Calculated properties

K2CaCdP2 in P-4m2 was studied in DFT (r2SCAN), where its formation energy from the elements equals -0.76 eV/atom.

CoAsS in Pca21 was studied in DFT-PBEsol, where its formation energy from the elements equals -0.58 eV/atom.

Within MS2, GaPt2Si in P4/mmm (remark: doubtful: it includes the strain energy of another functional's geometry) is found to have a formation energy from the elements of -0.35 eV/atom.

MoRu3Si2 in P4/mmm was studied in DFT (r2SCAN), where its formation energy from the elements equals -0.48 eV/atom.

Within PET-OMAD-S (machine-learned potential), ZrY2P3 in I4/mmm is found to have a formation energy from the elements of -1.58 eV/atom.

Within r2SCAN+SOC, ordered Sr0.5Ca0.5NbB4 in Immm is found to have a formation energy from the elements of -0.50 eV/atom.

ordered Ta1.5Nb1.5Ir in Pmm2 was studied in DFT (r2SCAN), where its formation energy from the elements equals -0.51 eV/atom.

Within r2SCAN+D4, Ba2Se3 in Cmc21 is found to have a formation energy from the elements of -1.84 eV/atom.

Within DFT (r2SCAN), Ag2CuZr in I4/mmm is found to have a formation energy from the elements of 0.06 eV/atom.

Within DFT (r2SCAN), Co2Ge2Si in P-3m1 is found to have a formation energy from the elements of -0.07 eV/atom.

Zn5MgS3Se3 in P3m1 was studied in DFT (r2SCAN), where its formation energy from the elements equals -1.02 eV/atom.

Within AM05, InNbO4 in I-4m2 is found to have a formation energy from the elements of -2.26 eV/atom.

Within optB88-vdW, Ge4P5N3 in R3 is found to have a formation energy from the elements of 0.16 eV/atom.

Within MACE-MPA-0 (machine-learned potential), Cd2LaCaSi2 in Imm2 is found to have a formation energy from the elements of -0.40 eV/atom.

ordered Hf2In0.5Ga0.5O in P-6m2 was studied in r2SCAN+D3(BJ), where its formation energy from the elements equals -1.40 eV/atom.

Within DFT (LDA), TaZr2C3 in Immm (remark: doubtful: it includes the strain energy of another functional's geometry) is found to have a formation energy from the elements of -0.89 eV/atom.